Calculated properties

As measured, As (R-3m) has a bulk modulus of 59 GPa. When As in Pm-3m is calculated with SevenNet-0 (machine-learned potential), the B$_0$ is 78 GPa.

When TiSi in Cmmm is calculated with DFT-PBEsol, the B$_0$ is 144 GPa.